The reaction O-H* + MoO2Br2 → O-MoO2Br* + HBr at a full inhibitor layer of bis(dimethylamino)dimethylsilane (bound by SiMe2(NMe2)2 + H* → SiC4H12N* + C2H7N; 2.1 per nm²), less one molecule per cell, on amorphous SiO2 with 4.1 OH/nm² (1.45 nm² cell, gas at 10 Pa) was studied in transition-state theory on r²SCAN+rVV10 (remark: not checked against measurements; a higher saddle may lie on the way; an unconfirmed saddle; one patch of a glass that a learned potential made; the reference layer relaxed to a lower form; the slab has a lower form; with estimated vibrations), where its log10(net TOF / s⁻¹) at 250 °C, without competing reactions equals -0.2, its log10(net TOF / s⁻¹) at 400 °C, without competing reactions equals -0.4 and its log10(net TOF / s⁻¹) at 550 °C, without competing reactions equals -0.5.